First-principles data

We ran TASK on near-interface oxygen vacancy in a-Al2O3/a-InGaZn4O7 (3.7 Å into the amorphous InGaZn4O7 from interface 1, at a site bonded to 1 In + 3 Zn) (remark: one site in one model; a metastable level in HSE06; the glass itself may hold the carrier; the same calculation in HSE06 missed its lab check) and found that its Et − Ev (+1/0), a-InGaZn4O7 is 0.91 eV.

When interstitial H near the interface of amorphous HfO2 on amorphous InGaZn4O7 (3.9 Å into the amorphous InGaZn4O7 from interface 2, bonded to 1 O at charge +1, bonded to 2 Zn at charge -1) is calculated with TASK (remark: one site in one model; one charge is only metastable; the glass itself may hold the carrier; the same calculation in HSE06 missed its lab check), the Et − Ev (+1/-1), a-InGaZn4O7 is 2.73 eV.